Simulation summary

[transition-state theory with Eckart tunneling on PW6B95-D3(BJ)//ωB97X-D3(BJ)] silylation channel of the gas-phase SiH3N(CH3)2 + SiH4 reaction leading to Si2H6 + HN(CH3)2 (remark: not checked against measurements): decadic logarithm of the reaction rate constant in cm³ per molecule per second at 100 °C in the high-pressure limit = -37.1, decadic logarithm of the reaction rate constant in cm³ per molecule per second at 200 °C in the high-pressure limit = -31.9, decadic logarithm of the reaction rate constant in cm³ per molecule per second at 300 °C in the high-pressure limit = -28.5, decadic logarithm of the reaction rate constant in cm³ per molecule per second at 400 °C in the high-pressure limit = -26.1
[transition-state theory on HSE06-D3(BJ)//r²SCAN+rVV10] Cu2O(100) with bridging OH at an areal density of 5.6/nm², standing in for copper's native oxide, reaction O-[C3H9Si]* + Ru(EtCp)2 → O-Ru(EtCp)* + [C3H9Si]EtCp (Ru(EtCp)2 = bis(ethylcyclopentadienyl)ruthenium) at a full inhibitor layer of (dimethylamino)trimethylsilane (bound by SiMe3(NMe2) + H* → SiC3H9* + C2H7N; 2.8 per nm²), in-plane cell area 1.43 nm², pressure of the gas 10 Pa (remark: not checked against measurements; from a constrained structure, not a true saddle; with estimated vibrations): log10 of the first-order rate constant for reaction of the adsorbed species, in s⁻¹, at 250 °C = -45.1